Computed values

[r2SCAN] niobium disilicide (NbSi₂) in P6₂22, C trapped at a vacancy of Si, C coordinated by 3 Si: shortest C-Si interatomic distance = 1.91 Å, separation between C and the nearest non-vacant Si site of the ideal lattice = 1.65 Å, distance from C to the nearest Si vacancy = 1.8 Å